1. Pt1 Ta1 Ti1 Zn1 in P4mm, #99: GGA-PBE (remark: doubtful: it includes the strain energy of another functional's geometry) formation energy -0.32 eV per atom
2. Cl4 Cs1 Mn1 Rb1 in I4mm, #107, alternating spin-up and spin-down (101) planes: r²SCAN (remark: doubtful: it includes the strain energy of another functional's geometry) energy relative to the ferromagnetic start -25.13 meV per Mn atom